With AM05, we obtain for a neutral O interstitial defect (Oᵢ) in AuMg₄Sn [R3̄m] (24-atom cell) a density of states within about 0.4 eV of the Fermi level of 0.378 states/eV per atom.
Calculations on a neutral Sr-site vacancy (V_Sr) in AlMoO₆Sr₂ [Fm3̄m] (40-atom cell) with r2SCAN+rVV10 yield a density of states within about 0.4 eV of the Fermi level of 0.259 states/eV per atom, a spin polarisation near the Fermi level of 70.92 %, a net spin moment of the cell of 2.011 μB and a largest spin moment on one atom of 0.457 μB.
With DFT-HSE06, we obtain for Al substituting for Sb in YGa2Sb [P4/mmm] (1 in 8) a density of states within about 0.4 eV of the Fermi level of 0.337 states/eV per atom.
With DFT-r2SCAN, we obtain for Al substituting for Zn (5-fold site) in Sr3Ag3Zn8 [C2/m] (1 in 16) a density of states within about 0.4 eV of the Fermi level of 0.428 states/eV per atom.
Calculations on substitutional Ag on the Nb site (Ag_Nb) in cubic Laves phase Cr₂Nb (1 in 8) with rev-vdW-DF2 yield a density of states within about 0.4 eV of the Fermi level of 0.988 states/eV per atom.
With DFT-r2SCAN, we obtain for La₂Ni₃Zn₅ [P4̄m2] a density of states within about 0.4 eV of the Fermi level of 0.643 states/eV per atom.
With DFT-PBEsol, we obtain for D019 InTi₃ [P6₃/mmc] (remark: doubtful: the average over energy may be far from the value at the Fermi level itself, and can even change the other way) a density of states within about 0.4 eV of the Fermi level of 1.244 states/eV per atom.
Calculations on a neutral Ga-on-Rh antisite (Ga_Rh) in GaMg₂Rh [P6₃/mmc] (32-atom cell) with DFT-PBEsol yield a density of states within about 0.4 eV of the Fermi level of 0.427 states/eV per atom.
With DFT-HSE06, we obtain for a neutral Pd interstitial in Ba2SrPd9 [C2/m] (36-atom cell) (remark: doubtful: the average over energy may be far from the value at the Fermi level itself, and can even change the other way) a density of states within about 0.4 eV of the Fermi level of 0.506 states/eV per atom.
With r2SCAN+rVV10+SOC, we obtain for substitutional Sb on the Ta site (Sb_Ta) in L12 Co₃Ta (25% Sb) a density of states within about 0.4 eV of the Fermi level of 0.864 states/eV per atom.
With DFT-PBEsol, we obtain for Ce substituting for Ta in AlB2-type TaB2 [P6/mmm] (12.5% Ce) a density of states within about 0.4 eV of the Fermi level of 0.364 states/eV per atom.
With r2SCAN-L, we obtain for C₅Hf₆O [C2/m] (remark: doubtful) a density of states within about 0.4 eV of the Fermi level of 0.204 states/eV per atom.
Calculations on rock-salt InP [Fm3̄m] with BLYP (remark: doubtful) yield a density of states within about 0.4 eV of the Fermi level of 0.438 states/eV per atom.
With LAK, we obtain for substitutional Hf on the Y site (Hf_Y) in MgSn₉Y₂ [P4/mmm] (1 in 4) a density of states within about 0.4 eV of the Fermi level of 0.421 states/eV per atom.
Calculations on substitutional Pb on the In site (Pb_In) (site 2 of 2) in In₃Sc₁₂Zn [P4/mmm] (1 in 6) with DFT-r2SCAN yield a density of states within about 0.4 eV of the Fermi level of 1.399 states/eV per atom.
With DFT-r2SCAN, we obtain for substitutional Cu on the Co site (Cu_Co) in CoFeMn₂N₄ [I4̄] (1 in 4) a density of states within about 0.4 eV of the Fermi level of 0.662 states/eV per atom.